Calculated properties

Cl on Se's site in 2H-MoSe2 (P63/mmc) was studied in DD-RSH-CAM, where its minimum Cl–Mo interatomic distance in charge state 0 equals 2.46 Å, its off-center distance of the Cl dopant, charge state 0 equals 0.07 Å, its minimum Cl–Mo interatomic distance in charge state -1 equals 2.53 Å and its off-center distance of the Cl dopant, charge state -1 equals 0.04 Å.